{"formula": "Al2O3/SiO2/Si(001)", "case": "model's 41 O atoms bonded to three Al in the amorphous Al2O3 in a stack", "xc": "PBEsol on HSE06 geometries", "remark": "atoms' shifts narrowly missed their lab check; one small model of the interface; includes this model's interface dipole", "mean initial-state O 1s binding-energy shift (relative to the mean line inside the amorphous SiO2 on the channel's upper face) [eV]": -0.22, "lowest initial-state O 1s binding-energy shift (relative to the mean line inside the amorphous SiO2 on the channel's upper face) [eV]": -1.08, "highest initial-state O 1s binding-energy shift (relative to the mean line inside the amorphous SiO2 on the channel's upper face) [eV]": 0.68}
{"formula": "amorphous In-Ga-Zn-O (In:Ga:Zn = 4:1:1)", "case": "In atom (bonded to 6 O; 3.89 Å from the defect) at an O vacancy holding one H (charge -1; as H on metal; the missing O was bonded to 1 In and 2 Ga; nearest metals Zn at 1.7 Å, In at 1.8 Å, In at 2.3 Å, In at 2.4 Å and Ga at 3.5 Å)", "xc": "HSE06 on r2SCAN geometries", "remark": "such values missed their lab check, which had only other elements; a learned potential made the glass; metals trap two of the electrons, and in HSE06 such forms are almost never as stable as charge +1", "quadrupole coupling C_Q of ¹¹⁵In [MHz]": 245}
{"formula": "a-InGaO (In:Ga = 1:2)", "case": "O atom (neighbours Ga at 1.87 Å (which has 4 O), Ga at 1.88 Å (3 O), Ga at 2.05 Å (5 O); 3.03 Å from the defect) at an O vacancy (charge +1; the missing O was bonded to 2 Ga; nearest metals Ga at 1.7 Å, Ga at 1.9 Å, Ga at 2.6 Å, In at 3.3 Å and In at 3.6 Å)", "xc": "HSE06 on r2SCAN geometries", "remark": "not checked against measurements; a learned potential made the glass; this form is never the stable one in HSE06", "isotropic ¹⁷O hyperfine coupling [MHz]": -30.7, "principal ¹⁷O hyperfine value (smallest in size) [MHz]": -15.6, "principal ¹⁷O hyperfine value (middle in size) [MHz]": -16.1, "principal ¹⁷O hyperfine value (largest in size) [MHz]": -60.5}
{"formula": "Si_Ga + H near the interface of amorphous HfO2 on amorphous InGa3Zn2O8", "case": "3.0 Å into the a-InGa3Zn2O8 from interface 1", "xc": "HSE", "remark": "one site in one model; not checked against measurements", "passivation reaction energy (negative if exothermic) exchanging atoms with H2 molecules (Fermi level at mid-gap of amorphous InGa3Zn2O8) [eV]": -2.06}
{"formula": "Al2SiO5 with an amorphous structure", "case": "from 5 simulation cells, each containing 112 atoms", "xc": "r2SCAN+rVV10", "remark": "a learned potential made the glass", "density [g/cm³]": 2.81}
{"formula": "O interstitial in an amorphous Ga-Zn mixed oxide (Ga:Zn = 2:1 by moles of metal)", "case": "Fermi energy at the conduction band edge, ½O2 reference, site relaxing to an O–O peroxide dimer in the 0 charge state, with Ga at 1.89 Å and Zn at 2.22 Å on one end, Ga at 1.86 Å and Zn at 2.05 Å on the other", "xc": "r²SCAN", "remark": "a learned potential made the glass; not checked against measurements, and a related check on crystals missed; one site in one model", "formation energy (charge 0) [eV]": 0.92, "formation energy (charge -2) [eV]": -1.99}
{"formula": "rearranged form of hydroxylated hexagonal La2O3(0001), with OH, after replacing 10.0 OH per nm² by F", "case": "reaction OH(surface) + 1/2 F2(g) → F(surface) + 1/2 O2(g) + 1/2 H2(g), 1.20 nm² cell", "xc": "HSE06//r2SCAN+rVV10", "remark": "not checked against measurements; a rebuilt layer, which a real surface needn't reach", "mean reaction energy (from zero up to this coverage) [eV]": -1.10}
{"formula": "gas-phase reaction BH2OC(CH3)(CHC(CH3)(O)) → BHOC(CH3)(CHC(CH3)(O)) + H", "xc": "optB88-vdW//PBE0-D3(BJ)", "remark": "not checked against measurements", "reaction enthalpy at 298 K [kJ/mol]": 247.7}
{"formula": "gaseous GaH(NMe2)", "case": "name: (dimethylamido)hydridogallium", "xc": "binary-encounter-Bethe (BEB) theory on Hartree-Fock orbitals with an ωB97M-V threshold", "remark": "not checked against measurements", "total electron-impact ionization cross section at 8 eV [Å²]": 0.0392, "total electron-impact ionization cross section at 10 eV [Å²]": 0.446, "total electron-impact ionization cross section at 12 eV [Å²]": 1.02, "total electron-impact ionization cross section at 15 eV [Å²]": 2.08, "total electron-impact ionization cross section at 20 eV [Å²]": 4.46, "total electron-impact ionization cross section at 30 eV [Å²]": 7.87}
{"formula": "polar o-Hf0.5Zr0.5O2 co-doped on the cation sublattice with Ga (12.5%) and Ta (12.5%)", "case": "zero external stress, single Hf12Zr12Ga4Ta4O64 SQS cell, concerted ferroelectric switching by O migration across the cation layers via Pbcm", "xc": "GGA-PBEsol", "remark": "the same calculation in r2SCAN+rVV10 missed its lab check; real films switch at far lower fields", "intrinsic coercive field from the path's steepest slope (forward) [MV/cm]": 14.1, "intrinsic coercive field from the path's steepest slope (backward) [MV/cm]": 14.8}
{"formula": "the gas-phase dissociation TaHCl4 → TaCl4 + H", "xc": "CCSD(T)//ωB97X-D3(BJ)", "remark": "not checked against measurements", "bond dissociation energy at 0 K [eV]": 2.48}
{"formula": "α-PbO2 phase of TiO2 with 2 silicon in place of titanium per 8 formula units", "case": "single quasi-random supercell, zero stress", "xc": "HSE06 on r2SCAN+rVV10 geometries", "remark": "the same calculation in r2SCAN+rVV10 missed its lab check; these methods wrongly put other TiO2 phases below rutile; the α-PbO2-type cell's phonons weren't tested", "energy relative to the rutile phase [meV per formula unit]": 2.9}
{"formula": "amorphous InGaZnO4 of low density (5.53 g/cm³)", "case": "In atom (with a share of the trapped electrons; neighbours O at 2.12, 2.13 and 2.13 Å; nearest metal Zn at 2.58 Å; 3.79 Å from the defect) at an O vacancy holding one H (charge -1; as H on metal; the missing O was bonded to 1 Ga and 2 Zn; nearest metals Zn at 1.8 Å, Zn at 2.5 Å, Ga at 2.7 Å, Zn at 3.4 Å and Ga at 3.8 Å)", "xc": "r²SCAN", "remark": "such values missed their lab check, which had only other elements; a learned potential made the glass; metals trap two of the electrons, and in HSE06 such forms are almost never as stable as charge +1", "quadrupole coupling C_Q of ¹¹⁵In [MHz]": -211, "field-gradient asymmetry η": 0.13}
{"formula": "a-SiO2 with 4.1 OH/nm²", "case": "reaction O-H* + (O)2TaCl3* → (O)3TaCl2* + HCl (later ligand exchange; following O-H* + TaCl5 → O-TaCl4* + HCl and then O-H* + O-TaCl4* → (O)2TaCl3* + HCl; the grafted Ta is bonded to two O of the surface), lateral cell area of 1.45 nm²", "xc": "rev-vdW-DF2//r2SCAN+rVV10", "remark": "r2SCAN+rVV10 missed its lab check on barriers; may be largely strain; one patch of a glass that a learned potential made", "activation barrier [eV]": 1.04, "reverse barrier (from the adsorbed products) [eV]": 0.50}
{"formula": "Cl-terminated Si(001)-2×1 (except at the reaction site)", "case": "reaction Br* + H* → HBr(g) (recombinative desorption) at the two atoms of one dimer (Ge-Br and Ge-H), lateral cell size 2.36 nm²", "xc": "transition-state theory on HSE06-D3(BJ)//r2SCAN+rVV10 with a ωB97M-V cluster correction", "remark": "r2SCAN+rVV10 missed its lab check on barriers; the products lie above the transition state", "log10 of the rate constant of crossing the barrier in s⁻¹ (400 °C)": -0.4, "log10 of the rate constant of crossing the barrier in s⁻¹ (600 °C)": 2.7, "log10 of the rate constant of crossing the barrier in s⁻¹ (800 °C)": 4.7, "log10 of the rate constant of crossing the barrier in s⁻¹ (1000 °C)": 6.1}
{"formula": "Cu at the Ru(0001)/N-terminated WC-type TaN(0001) coincidence interface", "case": "areal solute density 1/1.01 nm⁻², commensurate 16:13 surface cells, θ = 13.9°, ε(TaN) = 2.2%, 2.2%", "xc": "r²SCAN", "remark": "not checked against measurements; an idealized interface, with no sites tried inside the TaN; the fracture surfaces are metastable", "free-surface segregation energy from a substitutional site in bulk Ru (negative if bound) (solute on the TaN fracture surface) [eV]": -0.44}